Calculated properties

According to PET-MAD-S 1.6 (machine-learned potential), a neutral silicon-site vacancy in FeB-type TiSi (Pnma, No. 62) (32-atom simulation cell, Si-rich chemical potentials) has a ΔEf of 2.3 eV.
According to PBE, W₃MoSi₈(010) (Cmmm, No. 65) (3.9 Å thick layer) has a ⟨dNN⟩ of 2.519 Å, a film thickness measured between the outermost atomic centers of 2.497 Å and a shortest interatomic distance of 2.467 Å.
According to PW91, Hf₃TiO₈ (I4̄2m, No. 121) (remark: doubtful: it includes the strain energy of another functional's geometry) has a formation energy from the elements of -3.4 eV per atom.
According to EAM (force field), alpha′-CoFe(110) (15.8 Å thick layer) has a surface energy σ of 1.8 J/m².